First-principles data

| Formula | Symmetry | Case | Method | Remark | Result |
|---|---|---|---|---|---|
| a-InGaZnO4 (cooling rate 270 K/ps) | - | O atom (bonded to 1 In and 2 Ga; 3.41 Å from the defect) at an O vacancy holding one H (charge +1; as H on metal; the missing O was bonded to 1 In, 1 Ga and 2 Zn; nearest metals Ga at 1.9 Å, Zn at 2.0 Å, In at 2.1 Å, Zn at 2.6 Å and Ga at 3.5 Å) | r2SCAN | such values missed their lab check; a learned potential made the glass | quadrupole coupling C_Q of ¹⁷O 5.17 MHz; field-gradient asymmetry η 0.51 |
| SiH2 on β-Si3N4(0001) with surface coverages of 6.0 NH2/nm² and 6.0 NH/nm² | - | not dissociated, surface concentration 0.67E14 cm-2 | RPBE-D3//r²SCAN+rVV10 | not checked against measurements | adsorption energy (negative if bound) -1.71 eV |
| TiN(100) (clean surface) | - | reaction RuO4 → RuO4* (between the inhibitors) at a full inhibitor layer of benzotriazole (bound by benzotriazole → C6H4N3* + ½ H2; 5.0 per nm²), slab cell with a surface area of 1.78 nm² | optB88-vdW//r²SCAN+rVV10 | not checked against measurements; the top may be a constrained point on the way into the layer | transition-state energy (relative to the separated reactants) 2.37 eV |
| OH-terminated α-cristobalite SiO2(101), 4.9 single SiOH/nm² | - | reaction O-SiMe3* + H → O-SiMe2(CH2)* + H2 (hydrogen abstraction by a radical; following O-H* + SiMe3(NMe2) → O-SiMe3* + HNMe2; the grafted Si is bonded to one O of the surface), lateral cell area of 1.63 nm² | r²SCAN+rVV10 | not checked against measurements | activation barrier (from the adsorbed state) 0.23 eV; transition-state energy (relative to the separated reactants) 0.19 eV; reverse barrier (from the adsorbed products) 0.43 eV; overall barrier (largest rise from any state to a later one, desorption included) 0.23 eV |
| interstitial H in amorphous Ga-Zn-O with an Ga/Zn atomic ratio of 5/1 | - | 174-atom cell, configuration 7 | r²SCAN + transition-state theory | a learned potential made the glass; the activation energy is too high, to judge by measurements | log10 of the defect's diffusivity in cm²/s (charge +1, at 100 °C) -16.5; log10 of the defect's diffusivity in cm²/s (charge +1, at 200 °C) -13.3; log10 of the defect's diffusivity in cm²/s (charge +1, at 300 °C) -11.2; log10 of the defect's diffusivity in cm²/s (charge +1, at 400 °C) -9.8 |
| gaseous GaF3(C2H4) | - | name: (ethylene)trifluorogallium | B2GP-PLYP-D3(BJ)//ωB97X-D3(BJ) | not checked against measurements | vertical ionization energy 12.41 eV; adiabatic ionization energy (the cation is in loosely held pieces) 10.51 eV; adiabatic electron affinity (the anion is rearranged) 1.82 eV; anion vertical detachment energy (the anion is rearranged) 3.22 eV |
| Gd-doped wurtzite Al0.75Sc0.25N with Gd on 4.17% of cation sites | - | σ = 0, single SQS configuration, Al34Sc12Gd2N48 | r2SCAN | - | longitudinal sound speed along c at open circuit 8.84 km/s |
| initially bare Al(110), after adsorbing 13.3 H per nm² | - | reaction 1/2 H2(g) → H(surface), 0.90 nm² cell | r²SCAN+rVV10 | this method missed its lab check; a rebuilt layer, which a real surface needn't reach | mean reaction energy (from zero up to this coverage) -0.02 eV; mean reaction energy (from 8.9 per nm² up to this coverage) -0.01 eV |
| the reaction CCHCH2CHCCH2CH2CHO* → CCHCH2CHCCH2CH2CO* + H* on Ir(111) | - | - | RPBE//rev-vdW-DF2 | not checked against measurements | reaction energy (each species adsorbed separately) -0.88 eV |
| Al(C2H5)2* + RhCl(PF3)2* → Al(C2H5)2Cl* + Rh(PF3)2* on RhAl(110) (Al/Rh termination) | - | - | harmonic transition-state theory on rev-vdW-DF2 | this method missed its lab check on barriers; only an estimate, as no saddle converged | log10 of the forward rate constant in s⁻¹ (200 °C, per site at unit coverages) 9.5; log10 of the forward rate constant in s⁻¹ (300 °C, per site at unit coverages) 10.0; log10 of the forward rate constant in s⁻¹ (400 °C, per site at unit coverages) 10.4; log10 of the backward rate constant in s⁻¹ (300 °C, per site at unit coverages) 2.6 |
| O⁻ formation from gaseous PO2F by electron-induced ion-pair dissociation, leaving POF⁺ | - | - | ωB97M-V//ωB97X-D3(BJ) | not checked against measurements | thermochemical threshold energy at 0 K 15.04 eV |
| 3C-CSi | F-43m, #216 | carbon interstitial, 3C polytype, charge +1, spin 1/2, about D2 symmetry, nucleus: Si with 4 C at 1.88 to 1.90 Å, 3.49 Å from the atom with the most spin, mean of 4 alike | PBEsol on HSE06 geometries | - | net spin on the atom (in its Voronoi cell) 0.001 electrons |
| Cu at the coincidence-site interface formed by Ru(0001) and 3C-SiC(111) with Si termination | - | on the most open Ru position, 1 solute per 0.76 nm², 4:3 surface-cell ratio, 30° in-plane rotation, SiC under 1.4% and 1.4% strain | r2SCAN | not checked against measurements; an idealized interface, with no sites tried inside the SiC | segregation energy from a substitutional site in bulk Ru (negative if bound) -0.55 eV |
| Y-doped wurtzite Al0.67Sc0.33N with Y on 16.7% of cation sites | - | 0 GPa, one Al24Sc16Y8N48 quasirandom supercell, lowest of the unconstrained ferroelectric switching paths found, 48 formula units | r²SCAN+rVV10 | - | volume per cation site (at the transition state) 25.24 Å³; c/a ratio (at the transition state) 1.439; calculated band gap (at the transition state) 2.3 eV |
| anatase-type TiO2 containing 1 oxygen vacancy and 1 Ti-site Ca for every 12 formula units | - | space group Cm, lowest-energy configuration sampled, fully relaxed at zero pressure | r²SCAN+rVV10 | not checked against measurements | mean bond length of Ti 1.929 Å; effective coordination number of Ti 5.6; mean bond length of Ca 2.252 Å; effective coordination number of Ca 5.5 |
| SiH2Cl2* → SiH2Cl* + Cl* on Rh(211) | - | - | rev-vdW-DF2 | this method missed its lab check; it probably has a faster way to split; the saddle is mainly another motion than the bond's breaking; further bonds break past the saddle | activation barrier from the adsorbed reactant 0.04 eV; energy of the transition state relative to the gas-phase reactant -0.84 eV |
| gas-phase dissociative electron attachment e⁻ + SeH(NMe2) → Se(NMe2)⁻ + H | - | - | ωB97M-V//ωB97X-D3(BJ) | not checked against measurements | thermochemical threshold energy at 0 K 1.31 eV |
| SiH3(NMe2) adsorbed on bare Cu(111) | - | coverage 1.14 per nm², intact | r²SCAN+rVV10 | - | shortest bond from adsorbate Si to surface Cu 2.32 Å; shortest bond from adsorbate N to surface Cu 2.18 Å; shortest bond from adsorbate H to surface Cu 1.62 Å; largest change in Si-H bond length on adsorption 0.184 Å; largest change in Si-N bond length on adsorption 0.073 Å; largest change in C-N bond length on adsorption 0.022 Å |
| silicon (100)-(2×1) surface in which every dimer carries one OH group and one hydrogen atom (OH always on the same side of the row) | - | inhibitor layer of aniline (bound by aniline → C6H6N* + H*, opening a bond of the surface), lateral cell area 1.18 nm², 0.8 molecules per square nanometre | r²SCAN+rVV10 | this layer may not form | mean length of the N-Si bonds to the surface 1.74 Å; mean Bader charge of a molecule's largest adsorbed fragment -0.77 e; change in the cell's dipole moment from the uninhibited surface (positive if its positive end points outward) 0.10 e Å |
| BCl6Sc4 | Pbam, #55 | r2SCAN-relaxed structure, c < a < b | HSE06 + Boltzmann transport with a constant mean free path | the same calculation in r2SCAN missed its lab check; so anisotropic that a polycrystal's value can lie far from the mean | ordinary weak-field Hall coefficient at 295 K (negative if electron-like) (field along a) -24.4 ×10⁻¹⁰ m³/C; ordinary weak-field Hall coefficient at 295 K (negative if electron-like) (field along b) -24.5 ×10⁻¹⁰ m³/C; ordinary weak-field Hall coefficient at 295 K (negative if electron-like) (field along c) -317 ×10⁻¹⁰ m³/C; ordinary weak-field Hall coefficient at 295 K (negative if electron-like) (averaged over directions) -122 ×10⁻¹⁰ m³/C |
| Heusler YAu2In | Fm-3m | r2SCAN structure | r²SCAN + Boltzmann transport with a constant mean free path | this method missed its lab check; the mean Hall coefficient's sign depends on the scattering that is assumed | ordinary weak-field Hall coefficient at 295 K (negative if electron-like) 1.47 ×10⁻¹⁰ m³/C |
| amorphous In-Ga-Zn-O (In:Ga:Zn = 1:1:2) | - | Zn atom (with a share of the trapped electrons; neighbours O at 1.94, 2.02 and 2.17 Å; nearest metal In at 2.63 Å; 2.33 Å from the defect) at interstitial H (charge -1; as a hydroxyl; nearest metals Zn at 2.3 Å, Zn at 2.4 Å, In at 2.5 Å, Zn at 2.8 Å and Zn at 3.1 Å) | r2SCAN | not checked against measurements; a learned potential made the glass; metals trap two of the electrons, and in HSE06 such forms are almost never as stable as charge +1; without the cell's charged background, about 0.2 eV higher per unit of positive charge; with the core hole its sign may differ | initial-state Zn 1s binding-energy shift (relative to its element's mean in the defect-free film) 0.65 eV; initial-state Zn 1s binding-energy shift (relative to the same atom without the defect) 0.64 eV |
| CW | P-6m2, #187 | free-standing 0.73 nm thick (11-20) film, 5 monolayers, 300 K, transport along [1-100] | r2SCAN | not checked against measurements; magnetic here, unlike the bulk, perhaps spuriously; functionals differ widely on its moments | ballistic conductance per width 2.67 G₀/nm; ballistic conductance per cross-sectional area 0.284 ×10¹⁵ S/m²; ratio to the bulk's ballistic conductance per area 1.07; ratio to the bulk's conductivity (at the same constant relaxation time) 0.739; share of the ballistic conductance in the majority spin channel 62 % |
| amorphous In-Ga-Zn-O (In:Ga:Zn = 5:1:6) | - | O atom (bonded to 1 In, 2 Ga and 1 Zn; 3.96 Å from the defect) at interstitial H (charge -1; as a hydroxyl; nearest metals Zn at 2.3 Å, Zn at 2.4 Å, In at 2.7 Å, In at 2.7 Å and In at 3.1 Å) | HSE06 on r²SCAN geometries | such values missed their lab check; a learned potential made the glass; metals trap two of the electrons, and in HSE06 such forms are almost never as stable as charge +1; includes a lasting rearrangement of the glass | quadrupole coupling C_Q of ¹⁷O -2.77 MHz |
| In-Zn-O in the amorphous phase (In:Zn at. ratio 1:1) | - | O atom (bonded to 1 In and 3 Zn; 3.68 Å from the defect) at interstitial H (charge +1; as a hydroxyl; nearest metals In at 2.3 Å, Zn at 2.5 Å, In at 2.6 Å, In at 2.6 Å and In at 2.9 Å) | HSE06 on r²SCAN geometries | such values missed their lab check; a learned potential made the glass | quadrupole coupling C_Q of ¹⁷O 1.61 MHz |
| gas-phase dissociative ionization e⁻ + CoEt(CO)3 → CoEt(CO)2⁺ + CO + 2 e⁻ | - | - | B2GP-PLYP-D3(BJ)//ωB97X-D3(BJ) | not checked against measurements; the double hybrid and the other functionals disagree; spin-contaminated | thermochemical threshold energy at 0 K 9.57 eV |
| reaction SiH3OCH(CH2N(CH3)2)(CH3)* → dmap* + SiH3* on Ni/Si-terminated NiSi(010) (axes b < a < c) | - | dmap: 1-dimethylamino-2-propoxide | harmonic transition-state theory on optB88-vdW//rev-vdW-DF2 | the same calculation in rev-vdW-DF2 missed its lab check on barriers; the saddle has no imaginary mode on a rigid slab; the barrier may be too low, as DFT didn't follow the whole path; it probably has a faster way to split | log10 of the forward rate constant in s⁻¹ (200 °C) 12.9; log10 of the forward rate constant in s⁻¹ (300 °C) 12.9; log10 of the forward rate constant in s⁻¹ (400 °C) 12.8; log10 of the reaction probability per collision from the gas (300 °C) 0.0 |
| free pair of neutral helium and cesium atoms | - | lowest potential curve found, separated-atom asymptote set to zero | scalar-relativistic r²SCAN | not checked against measurements | interaction energy (0.1 Å apart) 7345.6 eV; interaction energy (0.125 Å apart) 5093.4 eV; interaction energy (0.15 Å apart) 3736.2 eV; interaction energy (0.2 Å apart) 2231.2 eV; interaction energy (0.25 Å apart) 1428.7 eV; interaction energy (0.3 Å apart) 955.9 eV |
| cubic AsGa | - | carbon–vacancy defect pair (C_As–V_As), most favourable atomic arrangement for each defect charge | DD-r²SCAN | - | relaxation volume (charge 0) -34.7 Å³; slope of the formation energy with tensile biaxial strain in the (001) plane (charge 0, minimum over orientations) 126 meV/%; slope of the formation energy with tensile biaxial strain in the (001) plane (charge 0, maximum over orientations) 254 meV/%; slope of the formation energy with tensile strain under uniaxial stress along [110] (charge 0, minimum over orientations) 41 meV/%; slope of the formation energy with tensile strain under uniaxial stress along [110] (charge 0, maximum over orientations) 185 meV/% |
| gas-phase dissociative electron attachment e⁻ + GaPhCl2 → GaCl2 + Ph⁻ | - | - | B2GP-PLYP-D3(BJ)//ωB97X-D3(BJ) | not checked against measurements | thermochemical threshold energy at 0 K 2.71 eV |
| P42/nmc HfO2 containing 3.12 cation% Y, 3.12 cation% Sc and compensating vacancies on 1.56% of O sites | - | σ = 0, single SQS configuration, Hf30YScO63 | PBEsol | the same calculation in r2SCAN+rVV10 missed its lab check; the tetragonal cell is distorted, and is tetragonal only on average | energy relative to the polar Pca21 phase 36.2 meV per formula unit |
| Ag | Fm-3m, #225 | free-standing 0.56 nm diameter [111] nanowire, periodic cell containing 10 atoms | PBEsol + non-self-consistent spin-orbit coupling on rescaled r²SCAN geometries | partly reconstructed from the ideal cut | density of states at the Fermi level 0.248 states/(eV atom) |